First-principles data

Q: What does HSE06 with r2SCAN's spin-orbit shift give for ZrSe2 on PdS2?
A: The computed band gap of PdS$_{2}$ is 2.21 eV and the computed band gap of ZrSe$_{2}$ is 1.08 eV.

Task: estimate the r2SCAN+rVV10 result for a CaAg(111)/CaO(100) stack (remark: this method failed a lab check: work of separation).
Answer: work of separation 0.573 J/m^2

Task: estimate the r2SCAN result for cubic MgTaOs$_{2}$ (Fm-3m, #225).
Answer: bulk modulus 245 GPa

Q: What does r2SCAN give for orthorhombic ScCoNi$_{2}$Be$_{2}$ (Cmmm, #65)?
A: The average volume per atom is 11.5 Å³ per atom.